{"compound": "gaseous VEt3(OH)⁻", "system": "triplet, anion of: triethyl(hydroxo)vanadium", "method": "ωB97X-D3(BJ)", "Hirshfeld charge on the V atom [e]": 0.33, "Hirshfeld charge on each ethyl ligand [e]": -0.34, "Hirshfeld charge on the hydroxo ligand [e]": -0.32, "Hirshfeld spin population on the V atom": 1.88, "Hirshfeld spin population on each ethyl ligand": 0.02, "Hirshfeld spin population on the hydroxo ligand": 0.04}